{"formula": "4H-SiC", "sg": "P63mc", "case": "vacancy of Si next to interstitial H, 4H polytype, charge -1, spin 1, on the hexagonal site of Si, about C3v symmetry, nucleus: C with 4 Si at 1.88 to 1.90 Å, 2.97 Å from the atom with the most spin, mean of 6 alike", "xc": "HSE06", "smallest-magnitude principal value of the ¹³C hyperfine tensor [MHz]": 4.12, "¹³C hyperfine principal value A_2 (intermediate in magnitude) [MHz]": 4.25, "largest-magnitude principal component of the carbon-13 HFC tensor [MHz]": 10.4, "core spin-polarisation contribution to the ¹³C Fermi contact term [MHz]": -2.10}
{"formula": "diamond (C)", "case": "Cu on a lattice site (Cu(C)), charge -1, spin 1, about C2v symmetry, nucleus: C with 3 C at 1.50 Å and 1 Cu at 1.81 Å, 1.81 Å from the atom with the most spin, mean of 2 alike", "xc": "HSE06", "smallest-magnitude principal value of the ¹³C hyperfine tensor [MHz]": 25.4, "¹³C hyperfine principal value A_2 (intermediate in magnitude) [MHz]": 26.5, "largest-magnitude principal component of the carbon-13 HFC tensor [MHz]": 89.8, "core spin-polarisation contribution to the ¹³C Fermi contact term [MHz]": -24.9}